Q: What does r2SCAN meta-GGA give for a F–vacancy defect pair (F_{O}–v_{Ge}) in quartz-type germania (defect charge of -1) (remark: such values missed their lab check)?
A: The ΔEB(O 1s) w.r.t. perfect bulk (initial-state approx., 1 atom, 1.4 Å from defect center) is 0.81 eV, the ΔEB(O 1s) w.r.t. perfect bulk (initial-state approx., 1 atom, 2.3 Å from defect center) is 0.94 eV, the ΔEB(O 1s) w.r.t. perfect bulk (initial-state approx., 1 atom, 2.4 Å from defect center) is -1.84 eV, the ΔEB(Ge 2p) w.r.t. perfect bulk (initial-state approx., 1 atom, 3.0 Å from defect center) is -0.29 eV, the Ge 2p binding energy shift from the defect-free crystal in the initial-state approximation, for one atom 3.1 Å from the defect centre (lower value of 2 site types at this distance) is -1.06 eV and the initial-state ΔEB(Ge 2p) w.r.t. perfect crystal (one atom at r = 3.1 Å from defect center, higher-valued of 2 site types at this r) is -0.23 eV.

Q: What does r2SCAN meta-GGA give for a Ti–O defect pair (Ti_{Ga}–Oᵢ) in β-gallium(III) oxide (charge state +1, Ga site with 6 O neighbours at 1.94–2.07 Å and O site with 3 Ga neighbours at 1.84–1.94 Å) (remark: such values missed their lab check)?
A: The O 1s binding energy shift from the defect-free crystal in the initial-state approximation, for one atom 2.9 Å from the defect centre (lower value of 2 site types at this distance) is 0.24 eV, the initial-state ΔEB(O 1s) w.r.t. perfect crystal (one atom at r = 2.9 Å from defect center, higher-valued of 2 site types at this r) is 0.52 eV, the ΔEB(O 1s) w.r.t. perfect bulk (initial-state approx., 1 atom, 3.0 Å from defect center) is 0.47 eV, the ΔEB(O 1s) w.r.t. perfect bulk (initial-state approx., 1 atom, 3.7 Å from defect center) is 0.42 eV and the ΔEB(O 1s) w.r.t. perfect bulk (initial-state approx., 1 atom, 3.8 Å from defect center) is 0.28 eV.